DFT results

ZrGe2 [Cmcm] by HSE06 (remark: without LO-TO splitting) => highest Γ-point phonon frequency 259 cm-1
ordered Mg0.125Zn0.875S0.75Se0.25 [P3m1] by PBEsol => lowest zone-centre optic mode frequency (negative when imaginary) 27.66 cm-1, relative permittivity ε_r (electronic contribution, averaged over directions) 6.105, orientation-averaged phonon thermal conductivity at 300 K 11.82 W/m·K, phonon thermal conductivity perpendicular to the c-axis at 300 K 13.73 W/m·K, directionally averaged lattice thermal conductivity at 300 K without isotope scattering 12.33 W/m·K, orientationally averaged refractive index in the long-wavelength limit 2.471